Calculated properties

Q: What does harmonic transition-state theory on rev-vdW-DF2 give for cyclo[C(CH3)CH(SiI2)CHCHCH]* dissociation to cyclo[C(CH3)CH(SiI)CHCHCH]* + I* over the Sc/Si-terminated (010) surface of ScSi (indexed with c < a < b) (remark: this method missed its lab check on barriers; an adsorbate has partly split)?
A: The common logarithm of the rate constant of the back reaction in s⁻¹ per site, at 300 °C and unit coverages is 8.9.

Task: estimate the B3LYP-D4/C-PCM result for the first transition state in the aqueous cleavage of the Si-C bond of Si(OH)3-C6H5 (a cluster model of a low-k film, as made or after a plasma) by OH⁻ (3 further explicit waters, etchant at 1 mol/L, associative path; at this point: Si-O forms).
Answer: Si-C bond distance (bond to the leaving group) 1.864 angstrom, magnitude of the imaginary frequency ν‡ 189 cm^-1, d(Si–O) of the forming bond 2.353 angstrom and attack angle relative to the bond to the leaving group 82 °

Q: What does DFT-HSE06 give for a vacancy–sulfur defect pair (v(O)–S(O)) in monoclinic gallia (3-fold Ga-coordinated O site (mean distance 1.91 Å) and 3-fold Ga-coordinated O site (mean distance 1.91 Å), total magnetic moment 0 μB for q = +2 and 1 μB for q = +1, metastable configuration for q = +2) (remark: one charge is never the lowest (negative U))?
A: The mass-weighted atomic displacement between the relaxed +2 and +1 charge states is 7.17 amu^½ Å and the maximum ionic displacement between the +2 and +1 charge states is 0.79 angstrom.

Task: estimate the HSE06 (relaxed in HSE06) result for O-site vacancy in 5:1 In:Ge amorphous oxide (cation atomic ratio) (remark: a learned potential made the glass; not checked against measurements; the RPA puts such levels lower in energy; some of its traps are shallow in r2SCAN, and may ionise in a larger cell; leaves out sites that trap nothing; at some sites another trap is over 1 eV lower).
Answer: site-to-site standard deviation of the +2/0 thermodynamic transition level 0.32 eV, standard deviation among sites of the charge-state transition level (+2/0), after any energetically downhill hop in either charge state 0.39 eV and σ_sites of the +2/0 transition level, both charges at a single site 0.34 eV

Task: estimate the r²SCAN ΔSCF on r²SCAN+rVV10 geometries result for a Cl atom (bonded to Nb, and to Ir of the surface; one of 4 alike) of intact adsorbed NbCl5 on clean (111) surface of iridium (θ = 0.98 nm⁻²) (remark: not checked against measurements).
Answer: ΔE_B(Cl 2p3/2) + Φ(adsorbate-free surface), relative to the average over 5 Cl bonded to Nb in gaseous NbCl5 -2.17 eV, initial-state part of the Cl 2p3/2 shift (relative to Cl bonded to Nb in gaseous NbCl5, a mean over 5 such atoms, after adding the adsorbate-free surface's work function) 0.31 eV and final-state (screening) part of the Cl 2p3/2 shift (relative to Cl bonded to Nb in gaseous NbCl5, a mean over 5 such atoms, after adding the adsorbate-free surface's work function) -2.48 eV

Task: estimate the r²SCAN+rVV10 result for one H2 molecule in amorphous hydrogenated silicon-rich nitride (SiN:H) with 13 atomic percent hydrogen (simulation cell Si52N56H16) (most stable site in a single supercell, center 2.24 Å from the nearest unperturbed host atom, shortest guest–host distance d(H–H) = 2.16 Å) (remark: not checked against measurements; the glass is a bond-switching model).
Answer: energy of solution from the gas phase (negative if energetically favourable) -0.11 eV and zero-point vibrational energy (ZPVE) correction to the solution energy 0.07 eV

Q: What does r²SCAN+rVV10 give for a free-standing (001) film of 6 cation layers cut from polar orthorhombic (Pca21) Hf0.5Zr0.5O2 (polar axis c, Hf and Zr in alternate planes, with 1 × (3 O replaced by 2 N) on each face per 26 Å² cell, faces named by its polarization as cut) (remark: not checked against measurements; the film left that phase as it relaxed, and what it became depends on the search)?
A: The Δd_1,2/d_bulk (cation layers counted from the positive-polarization face) is -3.9 %, the Δd_2,3/d_bulk (cation layers counted from the positive-polarization face) is 2.9 %, the Δd_3,4/d_bulk (cation layers counted from the positive-polarization face) is 3.7 % and the Δd_4,5/d_bulk (cation layers counted from the positive-polarization face) is 2.6 %.

Q: What does r²SCAN on r²SCAN+rVV10 geometries give for an S atom (bonded to 2 H, and to Ge of the surface) of intact adsorbed H2S on Ge(100)-p(2×2) (clean, buckled dimers) (θ = 0.78 nm⁻²) (remark: less sure, as electrons probably drifted into a level that the hole pulls down)?
A: The Bader atomic charge q(S) in the core-hole final state, hole charge counted is -0.10 e and the adsorbate's uptake of Bader electrons in response to core ionisation (overstates the charge transfer) is 0.50.

Task: estimate the r²SCAN+rVV10 result for the reaction H2O(g) → O(surface) + H2(g) on initially bare 4H-SiC(11-20), after adsorbing 3.7 O per nm² (1.07 nm² cell) (remark: this method missed its lab check on metals; a lower structure may exist; a rebuilt layer, which a real surface needn't reach).
Answer: average reaction energy from zero to this coverage -1.61 eV

Task: estimate the DFT-r2SCAN result for a vacancy–hafnium defect pair (v(O)–Hf(In)) in bixbyite indium sesquioxide (6-coordinate In site, mean In–O bond length 2.19 Å, spin-only moments 0 μB (charge +3) and 1 μB (charge +2)) (remark: the pair isn't bound at some charges; such values missed their lab check).
Answer: Franck–Condon relaxation energy in charge state +3 after a vertical transition from charge state +2 0.55 eV, Huang–Rhys factor for lattice relaxation after the charge-state change +2 → +3, evaluated in charge state +3 19, effective phonon energy ħΩ in charge state +3, along the +3/+2 configuration coordinate 21 meV and effective phonon energy ħΩ in charge state +2, along the +3/+2 configuration coordinate 13 meV

Task: estimate the G0W0@ωB97X-D3(BJ)//ωB97X-D3(BJ) result for gaseous Bi(OMe) (name: methoxobismuth) (remark: not checked against measurements).
Answer: ionization energy of occupied level 1, counted from the highest, degenerate levels grouped 7.9 eV, ionization energy of occupied level 2, counted from the highest, degenerate levels grouped 8.3 eV, ionization energy of occupied level 3, counted from the highest, degenerate levels grouped 10.0 eV, ionization energy of occupied level 4, counted from the highest, degenerate levels grouped 10.3 eV, ionization energy of occupied level 5, counted from the highest, degenerate levels grouped 10.6 eV and ionization energy of occupied level 6, counted from the highest, degenerate levels grouped 13.8 eV

Task: estimate the r²SCAN+rVV10 result for Al-doped rutile TiO2 with 1 Al replacing Ti and 1 interstitial H per 8 formula units (lowest-energy arrangement considered, (101) film with in-plane lattice parameters fixed to those of RuO2, SG P1, axes as in ideal rutile) (remark: not checked against measurements; for one orientation of the dopants; the film keeps a shear from its dopants' order).
Answer: lattice constant a 4.658 angstrom, lattice parameter b 4.410 angstrom and unit cell parameter c 2.951 angstrom

Task: estimate the PBEsol on r²SCAN geometries result for osmium diffusion via vacancies in cubic zirconium mononitride (Fm-3m) (substitutional on the Zr site, paired with V_Zr) (remark: the same calculation in r2SCAN missed its lab check; a structure wasn't relaxed in its final electronic state).
Answer: activation energy for diffusion with a frozen-in vacancy concentration 2.86 eV

Task: estimate the r²SCAN+rVV10//rev-vdW-DF2 result for adsorbed HI on Mo(110) with preadsorbed (CH3)3CN at 2.9 per nm² (supercell area of 1.75 nm²) (remark: the same calculation in rev-vdW-DF2 missed its lab check on clean surfaces).
Answer: surface binding energy of the adsorbate, E_b (negative if bound) -0.77 eV

Q: What does DFT-r2SCAN give for a chlorine interstitial defect in distorted-rutile niobium dioxide (I41/a) (remark: the guest may have taken a host atom's site; this charge state isn't settled)?
A: The nearest-neighbour Cl–Nb distance, charge state +7 is 2.42 angstrom.

Q: What does DD-PBE0 on HSE06 geometries give for substitutional cobalt on the silicon site in sinoite (disilicon dinitride oxide) (charge 0, spin 5/2, about C1 symmetry, nucleus: N with 2 Si at 1.71 to 1.72 Å and 1 Co at 1.84 Å, 1.84 Å from the atom with the most spin) (remark: the sign means little, as η is near 1)?
A: The e²Qq/h (¹⁴N) is 0.28 MHz.

Task: estimate the PBEsol on HSE06 geometries result for a nitrogen–phosphorus defect pair (N(i)–P(N)) in wurtzite gallium(III) nitride (charge 0, spin 1/2, about Cs symmetry, nucleus: N with 4 Ga at 1.91 to 1.96 Å, 3.03 Å from the atom with the most spin, mean of 2 alike).
Answer: isotropic hyperfine parameter A_iso of ¹⁴N 10.2 MHz, ¹⁴N anisotropic hyperfine constant b (A∥ = a + 2b) 1.27 MHz, e²Qq/h (¹⁴N) -1.03 MHz and integrated spin magnetization in the atom's Voronoi volume 0.029 electrons

Q: What does DFT-r2SCAN give for an O atom (bonded to 3 In; 1.79 Å from the defect) at interstitial H (charge +1; as a hydroxyl; nearest metals Zn at 2.5 Å, In at 2.8 Å, In at 2.9 Å, In at 2.9 Å and In at 3.0 Å) in amorphous oxide with a metal composition of In:Ga:Zn = 10:1:1 (remark: not checked against measurements; a learned potential made the glass; without the cell's charged background, about 0.2 eV higher per unit of positive charge; with the core hole its sign may differ)?
A: The O 1s BE shift (initial state only) vs. mean O BE of the defect-free film is 0.22 eV and the initial-state O 1s core-level binding energy shift relative to the same atom in the defect-free structure is 0.39 eV.

Q: What does RPBE//r²SCAN+rVV10 give for the reaction Ga(NMe2)2* + F* → Ga vacancy + GaF(NMe2)2(g) at a top Ga atom (originally bonded to 6 F) on GaF3(01-12) surface at a six-coordinate site (2.01 nm² supercell) (remark: not checked against measurements; a state may be metastable)?
A: The etch product desorption energy is 0.97 eV.

Task: estimate the rev-vdW-DF2 result for the reaction Rh(MeCp)(chd)* + O* → Rh(chd)* + cyclo[C(CH3)(O)CHCHCHCH]* on Rh(111) precovered with 7.6 O per nm² (1.57 nm² cell, chd: 1,3-cyclohexadiene) (remark: this method missed its lab check on clean surfaces' barriers; includes a transfer of charge that depends on the cell, and is probably overstated; the layer has a lower arrangement that the search missed; the barrier may be too high, as the path starts above the reactants' lowest state; the layer rearranges into a higher form than its reference, and a lower one may exist; the search may have missed a lower arrangement of the layer; the path may rise further; only an estimate, as no saddle converged).
Answer: activation energy relative to the separately adsorbed reactants 1.88 eV

Task: estimate the r²SCAN with semicore states result for an In atom (bonded to 6 O at 2.18 to 2.29 Å) in amorphous InZnO_x (In/Zn = 1/2) (defect-free, melt-quenched sample 6) (remark: such values missed their lab check, which had only other elements; a learned potential made the glass).
Answer: quadrupole coupling constant C_Q of ¹¹⁵In -174 MHz

Task: estimate the HSE06 + one-dimensional multiphonon theory result for Au on Si's site next to N on Si's site in diamond cubic Si (Fd-3m) (net spin 2 μB at charge 0 and 1 μB at charge -1) (remark: the spin is unsure; from an extrapolated curve; such values missed their lab check badly, and real capture can be far faster).
Answer: electron capture cross section by direct multiphonon emission at 300 K for the defect in charge state 0 1.7e-18 cm², electron capture cross section by direct multiphonon emission at 150 K for the defect in charge state 0 1.7e-19 cm², electron capture cross section by direct multiphonon emission at 450 K for the defect in charge state 0 4.6e-18 cm², C_n (300 K, direct multiphonon capture, defect charge q = 0 before capture) 3.6e-11 cm³/s and activation energy of the electron capture cross-section near 300 K, charge state 0 0.07 eV

Q: What does B2GP-PLYP-D3(BJ)//ωB97X-D3(BJ) give for gas-phase electron-attachment dissociation of GeH3[N(SiMe3)2] into GeH3⁻ + •N(SiMe3)2 (hmds: bis(trimethylsilyl)amido) (remark: not checked against measurements)?
A: The reaction threshold energy from thermochemistry at 0 K is 2.41 eV.

Q: What does RPBE//rev-vdW-DF2 give for the Al(CH3)2–Cl bond-breaking step Al(CH3)2Cl* → Al(CH3)2* + Cl* on Al-terminated Al3Ti(110) with 3.6 N(CH3)2 nm⁻² preadsorbed (supercell area of 1.4 nm²) (remark: the layer rearranges into a higher form than its reference, and a lower one may exist; it binds differently on the clean surface; the clean surface's value is doubtful)?
A: The change in apparent activation energy relative to the clean surface, both measured from the gas phase is 1.41 eV.